Eu3Pd2Sn2 [Pbcm, No. 57], 151Eu Mössbauer parameters by r2SCAN => average isomer shift relative to EuF3 -8.0 mm/s